First-principles data

Within r2SCAN+U, AgNiF4 in P2/c, no. 13 is found to have a crystallographic density D_x of 5.26 g/cc and an energy relative to the most stable decomposition products of 43 meV per atom.

Within DFT-HSE06, CaAl2ThO6 in R32, no. 155 is found to have a theoretical direct band gap of 6.68 eV.